Simulation summary

bare Cu(111), tetrakis(tert-butoxo)hafnium adsorbed on a full inhibitor layer of acetic acid (bound by AcOH → C2H3O2* + ½ H2; 6.7 per nm²), less one molecule per cell,, 1.48 nm² cell; transition-state theory on r²SCAN+rVV10 (remark: not checked against measurements; with estimated vibrations); 150 °C rate constant for desorption as the intact molecule, as log10(k/s⁻¹) 12.3
clean Ru(0001), bis(ethylcyclopentadienyl)ruthenium adsorbed on a full inhibitor layer of (dimethylamino)trimethylsilane (bound by SiMe3(NMe2) → SiC5H14N* + ½ H2; 1.9 per nm²), in-plane cell area 1.57 nm²; transition-state theory on optB88-vdW//r²SCAN+rVV10 (remark: not checked against measurements; with estimated vibrations); 150 °C rate constant for desorption as the intact molecule, as log10(k/s⁻¹) 9.8; 250 °C rate constant for desorption as the intact molecule, as log10(k/s⁻¹) 11.4; 350 °C rate constant for desorption as the intact molecule, as log10(k/s⁻¹) 12.5
a-Ta2O5 slab with 4.7 surface OH per nm², tetrakis(dimethylamido)hafnium adsorbed on a full inhibitor layer of (dimethylamino)trimethylsilane (bound by SiMe3(NMe2) + H* → SiC3H9* + C2H7N; 3.9 per nm²), less one molecule per cell,, in-plane cell area 1.27 nm²; transition-state theory on HSE06-D3(BJ)//r²SCAN+rVV10 (remark: not checked against measurements; one patch of a glass that a learned potential made; the slab has a lower form; with estimated vibrations); 150 °C rate constant for desorption as the intact molecule, as log10(k/s⁻¹) 12.1
a-Al2O3 slab with 7.2 surface OH per nm², full inhibitor layer of 1,3-diisopropylimidazol-2-ylidene (bound by IiPr → IiPr*), 0.9 molecules per nm² in a 1.11 nm² surface cell; transition-state theory on rev-vdW-DF2//r²SCAN+rVV10 (remark: r2SCAN+rVV10 missed its lab check on layers' densities and losses; one more molecule would fit; one patch of a glass that a learned potential made; the slab has a lower form); 150 °C rate constant for desorption as the intact molecule, as log10(k/s⁻¹) -2.0; 250 °C rate constant for desorption as the intact molecule, as log10(k/s⁻¹) 2.1; 350 °C rate constant for desorption as the intact molecule, as log10(k/s⁻¹) 4.8; 450 °C rate constant for desorption as the intact molecule, as log10(k/s⁻¹) 6.7
clean (100) surface of TiN, tetrakis(dimethylamido)hafnium adsorbed on a full inhibitor layer of acetylacetone (enol) (bound by Hacac → C5H7O2* + ½ H2; 3.4 per nm²), in-plane cell area 1.78 nm²; transition-state theory on optB88-vdW//r²SCAN+rVV10 (remark: not checked against measurements; its electronic state is in doubt; with estimated vibrations); 150 °C rate constant for desorption as the intact molecule, as log10(k/s⁻¹) 9.7; 250 °C rate constant for desorption as the intact molecule, as log10(k/s⁻¹) 11.5; 350 °C rate constant for desorption as the intact molecule, as log10(k/s⁻¹) 12.7
amorphous HfO2 with 6.7 OH per nm², inhibitor layer of diethyl sulfide (bound by Et2S → Et2S*), 1.19 nm² cell, 0.8 molecules per nm²; transition-state theory on HSE06-D3(BJ)//r²SCAN+rVV10 (remark: r2SCAN+rVV10 missed its lab check on layers' densities and losses; one patch of a glass that a learned potential made; this layer may not form); 150 °C rate constant for desorption as the intact molecule, as log10(k/s⁻¹) 2.0; 250 °C rate constant for desorption as the intact molecule, as log10(k/s⁻¹) 4.8; 350 °C rate constant for desorption as the intact molecule, as log10(k/s⁻¹) 6.7; 450 °C rate constant for desorption as the intact molecule, as log10(k/s⁻¹) 8.1
bare W(110), tetrakis(dimethylamido)molybdenum adsorbed on a full inhibitor layer of (dimethylamino)trimethylsilane (bound by SiMe3(NMe2) → SiC5H14N* + ½ H2; 2.0 per nm²), 1.48 nm² cell; transition-state theory on r²SCAN+rVV10 (remark: not checked against measurements; with estimated vibrations); 150 °C rate constant for desorption as the intact molecule, as log10(k/s⁻¹) 12.9
SiOCH, modeled as methylated amorphous SiO2 with 2.8 Si-CH3 and 1.4 OH per nm², H2 adsorbed on a full inhibitor layer of hexamethyldisilazane (bound by SiMe3(NHSiMe3) + H* → SiC3H9* + SiC3H11N; 0.7 per nm²), in-plane cell area 1.45 nm²; transition-state theory on rev-vdW-DF2//r²SCAN+rVV10 (remark: r2SCAN+rVV10 missed its lab check on layers' densities and losses; one patch of a glass that a learned potential made; the slab may have a lower form); 250 °C rate constant for desorption as the intact molecule, as log10(k/s⁻¹) 13.0; 350 °C rate constant for desorption as the intact molecule, as log10(k/s⁻¹) 13.0; 450 °C rate constant for desorption as the intact molecule, as log10(k/s⁻¹) 12.9
clean Mo(110), H2O adsorbed on a full inhibitor layer of 3-hexyne (bound by hexyne → C6H9* + ½ H2; 3.3 per nm²), in-plane cell area 1.54 nm²; transition-state theory on optB88-vdW//r²SCAN+rVV10 (remark: r2SCAN+rVV10 missed its lab check on layers' densities and losses); 150 °C rate constant for desorption as the intact molecule, as log10(k/s⁻¹) 12.7
monoclinic ZrO2(-111), hydroxylated (4.5 bridging OH per nm²), HfCl4 adsorbed on a full inhibitor layer of ethanol (bound by EtOH + OH* → C2H5O* + H2O; 4.5 per nm²), in-plane cell area 1.33 nm²; transition-state theory on r²SCAN+rVV10 (remark: not checked against measurements; with estimated vibrations); 150 °C rate constant for desorption as the intact molecule, as log10(k/s⁻¹) 12.5
2×1-reconstructed Si(100) with both atoms of each dimer terminated by one H apiece, (cyclopentadienyl)tris(dimethylamido)hafnium adsorbed, in-plane cell area 1.18 nm²; transition-state theory on r²SCAN+rVV10 (remark: not checked against measurements); 150 °C rate constant for desorption as the intact molecule, as log10(k/s⁻¹) 12.3
Cu2O(100) with 5.6 bridging OH per nm² (a model of copper's native oxide), carrying the product of Ru(EtCp)2 → C14H17Ru* + H* (by C-H scission, and then H2O leaves to the gas, taking the surface's OH with it), H2 adsorbed, 1.43 nm² cell; transition-state theory on HSE06-D3(BJ)//r²SCAN+rVV10 (remark: not checked against measurements; the precursor's own reaction is doubtful; the reference surface relaxed to a lower form); 150 °C rate constant for desorption as the intact molecule, as log10(k/s⁻¹) 12.7; 250 °C rate constant for desorption as the intact molecule, as log10(k/s⁻¹) 12.8; 350 °C rate constant for desorption as the intact molecule, as log10(k/s⁻¹) 12.8; 450 °C rate constant for desorption as the intact molecule, as log10(k/s⁻¹) 12.8